Calculated properties

r2SCAN gives K27Li5Si32 (space group P1) an electronic dielectric permittivity ε_el (r2SCAN meta-GGA) of 5.31.
r2SCAN gives Ta3O7Br (space group Cmcm) an electronic dielectric permittivity ε_el (r2SCAN meta-GGA) of 4.92.
r2SCAN gives Rb6Mg5Br2Cl14 (space group I4mm) an electronic dielectric permittivity ε_el (r2SCAN meta-GGA) of 2.70.
r2SCAN predicts that CuBe2P2N5 (space group C2221) has an electronic dielectric permittivity ε_el (r2SCAN meta-GGA) of 5.23.
r2SCAN gives TlAg3CdTiO6 (space group P-6c2) an electronic dielectric permittivity ε_el (r2SCAN meta-GGA) of 6.22.
r2SCAN predicts that monoclinic Cu2SiS3 has an electronic dielectric permittivity ε_el (r2SCAN meta-GGA) of 7.91.
r2SCAN predicts that LiCuSiS3 (space group Cc) has an electronic dielectric permittivity ε_el (r2SCAN meta-GGA) of 5.76.
r2SCAN predicts that ZnAl2GeAs4 (space group I-42m) has an electronic dielectric permittivity ε_el (r2SCAN meta-GGA) of 10.36.
r2SCAN predicts that Hf8O15 (space group P1) has an electronic dielectric permittivity ε_el (r2SCAN meta-GGA) of 5.39.
r2SCAN predicts that uranyl divanadate (space group P21/c) has an electronic dielectric permittivity ε_el (r2SCAN meta-GGA) of 3.83.
r2SCAN gives lithium dichromate (space group C2/c) an electronic dielectric permittivity ε_el (r2SCAN meta-GGA) of 3.29.
r2SCAN predicts that K2Dy2Cu4Sc2S9 (space group C2/m) has an electronic dielectric permittivity ε_el (r2SCAN meta-GGA) of 7.04.
r2SCAN predicts that ordered Ga0.25Al0.75N (space group Cmcm) has an electronic dielectric permittivity ε_el (r2SCAN meta-GGA) of 4.33.
r2SCAN predicts that ordered LiBaSr0.5Ca0.5SiN3 (space group Cc) has an electronic dielectric permittivity ε_el (r2SCAN meta-GGA) of 5.00.
r2SCAN gives ZnTiSiO5 (space group Cc) an electronic dielectric permittivity ε_el (r2SCAN meta-GGA) of 4.76.
r2SCAN predicts that epsilon-bismuth oxide has an electronic dielectric permittivity ε_el (r2SCAN meta-GGA) of 5.13.
r2SCAN predicts that ordered Mg0.45Cd0.05Zn0.5O (space group Pm) has an electronic dielectric permittivity ε_el (r2SCAN meta-GGA) of 3.51.
r2SCAN predicts that AgInSnSe2S2 (space group Imma) has an electronic dielectric permittivity ε_el (r2SCAN meta-GGA) of 8.47.
r2SCAN predicts that ordered Mg0.5Hg0.5S (space group P-4m2) has an electronic dielectric permittivity ε_el (r2SCAN meta-GGA) of 7.20.
r2SCAN gives NaMgB13C (space group Ima2) an electronic dielectric permittivity ε_el (r2SCAN meta-GGA) of 7.71.
r2SCAN predicts that orthorhombic lanthanum yttrium oxide has an electronic dielectric permittivity ε_el (r2SCAN meta-GGA) of 4.25.
r2SCAN gives Ca2C3 (space group C2/m) an electronic dielectric permittivity ε_el (r2SCAN meta-GGA) of 6.95.
r2SCAN predicts that Si20S39 (space group P1) has an electronic dielectric permittivity ε_el (r2SCAN meta-GGA) of 5.10.
r2SCAN gives tetragonal barium molybdate an electronic dielectric permittivity ε_el (r2SCAN meta-GGA) of 3.38.